Simulation summary

When an O atom (bonded to 2 Ga and 1 Zn at 1.84 to 1.97 Å) in InGaZnO4 in the amorphous state (quenched structure 2, no defects) is calculated with r²SCAN with semicore states (remark: such values missed their lab check; a learned potential made the glass), the C_Q(¹⁷O) is -4.86 MHz.